Computed values

compound; symmetry; system; functional; remark; result
a Ga dangling bond (backed by three N) near the interface of SiO2 on the polar faces of Al0.25Ga0.75N; -; 0.6 Å into the Al0.25Ga0.75N from interface 1, the metal face, (0001), of Al0.25Ga0.75N against SiO2, total charge 0, reaction: among the atoms of Ga-H + H2O, a step that breaks Ga-H, Ga-O and O-H and forms Al-O, Ga-O and H-H; HISS; "one path at one site in one model; may include a change elsewhere in the stack; not checked against measurements"; energy change of the reaction (products minus reactants) 1.14 eV
the reaction H2O* + F* → HF* + OH* on Ru(0001) precovered with 11.8 F per nm²; -; 1.02 nm² cell; RPBE//rev-vdW-DF2; "not checked against measurements; an adsorbed state may be short-lived"; ΔE_r (each adsorbed species calculated separately) 0.66 eV
hydrogen interstitial defect in a-In-Si-O, In/Si = 14/1; -; 152-atom model no. 3; r2SCAN + transition-state theory; "a learned potential made the glass; the activation energy is too high, to judge by measurements on In-Ga-Zn oxides"; "common logarithm of the defect's diffusion coefficient in cm² s⁻¹, charge state +1, 100 °C -18.8; common logarithm of the defect's diffusion coefficient in cm² s⁻¹, charge state +1, 200 °C -15.0; common logarithm of the defect's diffusion coefficient in cm² s⁻¹, charge state +1, 300 °C -12.6; common logarithm of the defect's diffusion coefficient in cm² s⁻¹, charge state +1, 400 °C -10.9"
SiF4 + PH3 → PH2SiF3 + HF (gas-phase protonolysis); -; -; ωB97X-D3(BJ); -; "length of the reacting Si–F bond in the first reactant 1.57 Å; Mayer bond index for the Si-F bond that reacts in the first reactant 1.20; Si Hirshfeld charge (first reactant) 0.69 e; R_H–P (reacting bond in reactant 2) 1.42 Å; Mayer bond index for the H-P bond that reacts in the second reactant 0.98"
Cr in fcc Ir at the Σ = 11 symmetric tilt boundary, GB plane (113), rotation axis [1-10]; -; 1 solute atom per 0.86 nm²; RPBE; only its sign in r2SCAN was checked against measurements; ΔW_sep per solute atom (Rice-Wang), solute at the most stable site of either fracture surface, negative for embrittlement -0.10 eV
amorphous multicomponent oxide with In, Ga and Zn cations in a mole ratio of 1:4:1; -; "Zn atom (with a share of the trapped electrons; neighbours O at 1.92, 1.99 and 2.04 Å; nearest metal Zn at 2.51 Å; 1.68 Å from the defect) at an O vacancy (charge 0; the missing O was bonded to 1 In, 1 Ga and 2 Zn; nearest metals Zn at 1.7 Å, In at 1.7 Å, Zn at 1.8 Å, Ga at 2.4 Å and Ga at 3.6 Å)"; r2SCAN; "such values missed their lab check; a learned potential made the glass"; "C_Q(⁶⁷Zn) 14.6 MHz; asymmetry η_Q of the quadrupole coupling tensor 0.75"
amorphous Ga-Zn oxide (Ga:Zn = 1:5); -; "O atom (bonded to 1 Ga and 3 Zn; 2.99 Å from the defect) at an O vacancy (charge +2; the missing O was bonded to 1 Ga and 3 Zn; nearest metals Zn at 2.2 Å, Zn at 2.4 Å, Zn at 2.8 Å, Ga at 2.9 Å and Ga at 3.1 Å)"; r2SCAN; "not checked against measurements; a learned potential made the glass; includes a lasting rearrangement of the glass; without the cell's charged background, about 0.2 eV higher per unit of positive charge; with the core hole its sign may differ"; "O 1s BE shift (initial state only) vs. mean O BE of the defect-free film 0.15 eV; change in the atom's initial-state O 1s binding energy on introducing the defect 0.10 eV"
Os; P63/mmc; free-standing 1.08 nm thick (0001) film, 5 atomic layers, with 7.7 H atoms/nm² adsorbed in an ordered layer on the top face, 300 K, current along [11-20]; RPBE on rescaled r2SCAN geometries; not checked against measurements; "ballistic conductance per unit width G/W 19.3 G₀/nm; ballistic conductance per unit area 1.37 ×10¹⁵ S/m²; ballistic conductance per unit area normalised by its bulk value 1.18; bulk-normalized conductivity (CRTA, same τ as bulk) 0.836; fraction of the adsorbate-free film's ballistic conductance along the same lattice direction 0.882"